Computed values

PW91 predicts that the (010) surface of CoPtSi2 (Pmc21) (11.8 Å film) has a work function φ of 4.75 eV. r2SCAN+D3(BJ) predicts that an isolated sheet of rhombohedral cadmium dichloride (R$\bar{3}$m, no. 166) (5 layers) (remark: doubtful) has a m$_{h}$* (harmonic average over directions) of 8.302 m₀. PBE+D3 predicts that substitutional Ag on the Mg site (site 2 of 2) in tetragonal Mg$_{3}$Zn$_{2}$S$_{5}$ (I4/mmm, no. 139) (6.67% Ag) has a computed maximum bandgap in the neighbourhood of the Fermi energy of 0.832 eV and a computed energy gap between occupied and unoccupied states of 0.000 eV. DFT-PBEsol predicts that monoclinic HfZrTi$_{2}$Si$_{4}$Ge$_{4}$ (P2, no. 3) has a DOS near E$_{F}$ (about ±0.4 eV) of 0.346 states/eV per atom and an enthalpy of mixing ΔH$_{mix}$ from the P2 end members ZrTiSi$_{2}$Ge$_{2}$ and HfTiSi$_{2}$Ge$_{2}$ of -0.964 meV per atom. DFT-PBE predicts that Ti4Mo2AlSn (R-3m) has a length of lattice vector a of 4.542 Å and a c of 22.32 Å. DFT-PBEsol predicts that the (100) surface of In2Ga3As5 (C2) (13.8 Å film) has a surface energy σ of 0.83 J/m2. RPBE gives the (0001) surface of Cu2ZrP2 (P-3m1) (18.2 Å film) a DOS near E$_{F}$ (about ±0.2 eV) of 0.161 states/eV per atom. DFT-PBE predicts that the (010) surface plane of monoclinic Ta$_{4}$WTiC$_{6}$ (C2/m, no. 12) (4.7 Å film) has a ⟨d$_{NN}$⟩ of 2.164 Å, a slab thickness d between the centres of the outermost atoms of 3.149 Å and a shortest nearest-neighbor distance of 2.113 Å. DFT-PBE predicts that the (100) surface plane of monoclinic Mg$_{3}$Zn$_{2}$O$_{5}$ (C2/m, no. 12) (13.1 Å film) has a surface energy σ of 2.37 J/m2. DFT-PBEsol predicts that Sn substituting for In (site 3 of 3) in a sheet of In3GaSe4 (16.7% Sn) has a separation of the outermost nuclei along the surface normal of 5.412 Å, an avg. dopant–NN distance (4 neighbors) of 2.737 Å and a relative variation of the area per atom of 1.139 %. DFT (r2SCAN) predicts that substitutional Sb on the S site in rhombohedral CsCrS$_{2}$ (R$\bar{3}$m, no. 166) (1 in 14) has a largest single-site spin moment (m$_{max}$) of 2.898 Bohr magnetons. DFT-PBE predicts that cubic CoCu$_{3}$ (Pm$\bar{3}$m, no. 221) has a ρ$_{calc}$ of 8.811 g cm⁻³, a ⟨d$_{NN}$⟩ of 2.552 Å, a length of lattice vector a of 3.610 Å, a mean bond length at the Cu site for 12-fold coordination of 2.552 Å and a mean bond length at the Co site for 12-fold coordination of 2.552 Å.